First-principles data

cesium rubidium chromium selenide CsRb₂Cr₃Se₆ in Cm, No. 8 by PBEsol+U (remark: doubtful: it includes the strain energy of another functional's geometry) => excess enthalpy over a mechanical mixture of R3m RbCrSe₂ and R3m CsCrSe₂ 3.390 meV/atom